Computed values

Q: What does r2SCAN meta-GGA give for the (100) surface plane of Ti4VIr3 (space group I4/mmm, no. 139) (d_slab = 8.7 Å)?
A: The average nearest-neighbor distance is 2.586 Å, the slab thickness between the outermost nuclei is 6.788 Å and the shortest interatomic distance d_min is 2.499 Å.

Q: What does mBEEF give for the (110) surface plane of ScNiSn (space group F-43m, no. 216) (d_slab = 8.6 Å) (remark: doubtful: it includes the strain energy of another functional's geometry)?
A: The E_surf is 1.35 J m-2.

Q: What does GGA-PBEsol give for Mg2Zn3Se4Te (space group R3m, no. 160)?
A: The me* is 0.11 m_0.

Q: What does GGA-PBEsol give for Au8Ag3In2 (space group Cmmm)?
A: The formation energy is -0.04 eV atom⁻¹.

Q: What does optPBE-vdW give for the (100) surface plane of ordered Cs0.2Rb0.8F (space group C2/m, no. 12) (d_slab = 17.4 Å) (remark: doubtful: it includes the strain energy of another functional's geometry)?
A: The E_surf is 0.58 J m-2.

Task: estimate the GGA-PBEsol result for the (10-10) surface plane of Mg3Y3CuGe2 (space group P-62m, no. 189) (d_slab = 12.4 Å).
Answer: E_surf 1.36 J m-2

Task: estimate the GGA-PBEsol result for the (11-20) surface plane of Cd5SSeTe3 (space group R3m, no. 160) (d_slab = 8.9 Å).
Answer: E_surf 0.25 J m-2

Task: estimate the HSE06 hybrid DFT result for a Co-for-Hg substitution in cinnabar-type HgO (8.33% Co doping) (remark: doubtful).
Answer: theoretical widest gap in the density of states around EF 1.492 eV
Experimentally, undoped HgO (montroydite, Pnma) has a band gap of 1.9 eV.

Q: What does r2SCAN meta-GGA give for the (100) surface plane of Li2CdSiS4 (space group I-4, no. 82) (d_slab = 14.0 Å)?
A: The E_surf is 0.60 J m-2.

Task: estimate the SCAN+rVV10 result for the (100) surface plane of TaNbPd (space group P4/nmm, no. 129) (d_slab = 6.5 Å) (remark: doubtful: it includes the strain energy of another functional's geometry).
Answer: E_surf 2.99 J m-2

Task: estimate the HSE06 hybrid DFT result for Ti4InN2S (space group Amm2, no. 38).
Answer: theoretical band gap 0.00 eV

Q: What does HSEsol give for the (11-20) surface plane of MnCuGa (space group P-6m2, no. 187) (d_slab = 4.1 Å)?
A: The total magnetic moment per atom is 1.37 Bohr magnetons per atom.

Task: estimate the PET-OMat-S (machine-learned potential) result for NiPdCu4Si2 (space group Cmmm, no. 65).
Answer: mixing energy relative to NiCu2Si and PdCu2Si in the I4/mmm structure 15.56 meV/atom

Q: What does HSE06 hybrid DFT give for a neutral Pd-on-Sn antisite (5-fold site) in Ba2ScPd4Sn3 (space group P-4m2) (30-atom cell)?
A: The near-Fermi-level density of states (DOS, window half-width ≈ 0.4 eV) is 0.509 states/eV per atom.

Task: estimate the r2SCAN meta-GGA result for Ir4Ni2Pd3 (space group Immm, no. 71).
Answer: atomic volume 13.7 Å³ per atom

Task: estimate the r2SCAN meta-GGA result for the (010) surface plane of CrPt5 (space group Cmmm, no. 65) (d_slab = 5.8 Å).
Answer: E_surf 1.80 J m-2

Q: What does vdW-DF3-opt2 give for Pb2Sn2SeTe2S (space group Pm, no. 6) (remark: doubtful: the gap is so narrow that the bands may be crossed or inverted)?
A: The theoretical band gap is 0.06 eV.

Task: estimate the SCAN+rVV10 result for the (110) surface plane of MgRh2Al (space group P4/mmm, no. 123) (d_slab = 8.5 Å).
Answer: WF 4.56 eV

Q: What does AM05 give for a Zr-for-Sn substitution in ordered Sn0.25Ge0.75O2 (space group P2/m, no. 10) (1-in-4 replacement) (remark: doubtful: it includes the strain energy of another functional's geometry)?
A: The energy of substitution is -4.59 eV.

Q: What does GGA-PBEsol give for La2FeGe4 (space group Amm2, no. 38)?
A: The near-Fermi-level density of states (DOS, window half-width ≈ 0.4 eV) is 0.680 states/eV per atom, the spin polarization around the Fermi energy is -19.60 % and the largest atomic spin magnetic moment is 1.385 μ_B.

Task: estimate the r2SCAN meta-GGA result for FeIr4Zn (space group P4/mmm) (remark: not the ground state; doubtful; without LO-TO splitting).
Answer: maximum zone-center phonon frequency (no LO-TO splitting) 248 cm⁻¹

Q: What does SevenNet-l3i5 (machine-learned potential) give for a Pt-for-Rh substitution (4-fold site) in La2Rh3CuAl4 (space group P-4m2, no. 115) (1-in-12 replacement)?
A: The energy of substitution is -0.65 eV.

Task: estimate the HSE03 result for Pt6NbAl8 (space group Cm) (close pair) (remark: doubtful: it includes the strain energy of another functional's geometry).
Answer: pair interaction energy E_int (negative values indicate attraction) -0.605 eV

Task: estimate the GGA-PBEsol result for Sb substituting for Si (3-fold site) in La2CuSi2 (space group C2/m) (1 in 12).
Answer: energy of substitution -0.10 eV

Q: What does MVS give for a S-for-O substitution in corundum-type V2O3 (1-in-24 replacement)?
A: The near-Fermi-level density of states (DOS, window half-width ≈ 0.4 eV) is 0.646 states/eV per atom, the spin polarization around the Fermi energy is 93.22 %, the total spin moment per cell is 31.98 μ_B and the largest atomic spin magnetic moment is 1.921 μ_B.

Q: What does DFT-LDA give for the (010) surface plane of MoCr (space group Cmmm, no. 65) (d_slab = 12.8 Å)?
A: The WF is 4.54 eV.

Task: estimate the r2SCAN meta-GGA result for a Si-for-Al substitution (site 5 of 5) in TiNiAl5 (space group R3m, no. 160) (1-in-20 replacement).
Answer: near-Fermi-level density of states (DOS, window half-width ≈ 0.4 eV) 0.469 states/eV per atom

Q: What does HISS+SOC give for the (100) surface plane of BiF3 (space group Cmcm, no. 63) (d_slab = 9.5 Å) (remark: doubtful: it includes the strain energy of another functional's geometry)?
A: The E_surf is 0.40 J m-2.

Q: What does GGA-PBEsol give for Pd2AgSn (space group Fm-3m, no. 225)?
A: The near-Fermi-level density of states (DOS, window half-width ≈ 0.2 eV) is 0.388 states/eV per atom and the average Fermi velocity is 9.229 10⁵ m/s.

Q: What does PBEsol+DMFT give for Mn substituting for Si (site 1 of 7) in 21R-SiC (space group R3m) (3.57% Mn)?
A: The maximum PM-phase persistent d-shell moment is 2.971 μ_B and the largest instantaneous d-shell magnetic moment is 3.276 μ_B.

Task: estimate the HISS result for the (100) surface of Ga2AlNP2 (space group I-4m2) (3.6 Å film).
Answer: theoretical minimum direct band gap 2.532 eV

Task: estimate the HISS result for La3Pd2Au3 (space group Cmcm, no. 63).
Answer: near-Fermi-level density of states (DOS, window half-width ≈ 0.4 eV) 0.433 states/eV per atom